Simulation summary

| Compound | Symmetry | Method | Bulk modulus [GPa] |
|---|---|---|---|
| CoAl$_{2}$Se$_{4}$ | No. 166 | r2SCAN+rVV10 | 38 |
| YScAl | Cmcm | DFT (r2SCAN) | 63 |